First-principles data

* rhombohedral Bi4Rh3CoS4 (R3): rSCAN hole mass (harmonic mean over directions) 0.392 m_e
* YPd4Cu2Al (R-3m): hybrid DFT (HSE06) density of states within about 0.2 eV of the Fermi level 0.347 states/eV per atom